Computed values

a-InGaZnO4, O atom (bonded to 2 In, 1 Ga and 1 Zn at 1.94 to 2.24 Å), defect-free, quenched sample 1 by HSE06 on r²SCAN geometries (remark: such values missed their lab check; a learned potential made the glass) => ¹⁷O QCC (C_Q) -1.76 MHz